chalcopyrite silver indium telluride by r²SCAN+rVV10 -> rms displacement at 298 K (Ag, c) 0.183 Å, rms displacement at 298 K (Ag, perpendicular to c) 0.187 Å, rms displacement at 298 K (In, c) 0.133 Å, rms displacement at 298 K (In, perpendicular to c) 0.140 Å, rms displacement at 298 K (Te, c) 0.141 Å, rms displacement at 298 K (Te, perpendicular to c) 0.136 Å